Simulation summary

PBEsol molecular dynamics gives one impact of a neutral 25 eV Ne atom on rearranged amorphous Si3N4 with NH2 and NH groups (incident along the normal, aimed at a point 0.1 Å from the highest Si atom, on a line that passes 0.60 Å from H 0.7 Å above the top and 0.66 Å from N at the top, slab at 0 K) (remark: not checked against measurements; one trajectory, not a mean; a learned potential made the glass) a kinetic energy of the scattered Ne of 3.95 eV and a fraction of incident energy retained by the reflected Ne of 15.8 %.